Simulation summary

Formula  Case  Method  Remark  Nuclear quadrupole coupling constant C_Q of ¹⁷O [MHz]
low-density amorphous InGaZnO4 (4.75 g/cm³)  O atom (bonded to 1 In and 2 Zn; 2.92 Å from the defect) at an O vacancy (charge 0; the missing O was bonded to 2 Ga and 1 Zn; nearest metals Zn at 1.3 Å, Ga at 1.6 Å, Ga at 1.7 Å, Ga at 3.5 Å and In at 3.8 Å)  LAK on r2SCAN geometries  such values missed their lab check; a learned potential made the glass  4.45